Calculated properties

crystal  symmetry  functional  result
Co₂Ni₉Ir  P4/mmm  DFT-r2SCAN  average volume per atom 11.0 Å³/atom
La₄Cu₂In₅  P2/m  DFT-r2SCAN  number of 5s electrons per indium atom in filled states 1.2; occupied In 5s band center relative to the Fermi level -5.31 eV; number of 5p electrons per indium atom in filled states 2.0; occupied In 5p band center relative to the Fermi level -1.92 eV